Calculated properties

1. elementary step Me-amd_ads + HCOOH_ads → HMe-amd_ads + HCOO_ads on the (0001) facet of Ru, HMe-amd: N,N'-dimethylacetamidine, Me-amd: N,N'-dimethylacetamidinate: rev-vdW-DF2 (remark: this method missed its lab check) activation energy relative to the separately adsorbed reactants 0.20 eV
2. reaction MoF$_6$* + H* → MoF$_5$* + HF* on Mo(321) precovered with 10.8 H per nm², 1.11 nm² of surface per periodic cell: r2SCAN+rVV10//rev-vdW-DF2 (remark: the same calculation in rev-vdW-DF2 missed its lab check on clean surfaces' barriers; an adsorbed state may be short-lived; a ligand has nearly left the adsorbed molecule; the barrier may be too low, as DFT didn't follow the whole path; only an estimate, as no saddle converged) activation energy relative to the separately adsorbed reactants 1.66 eV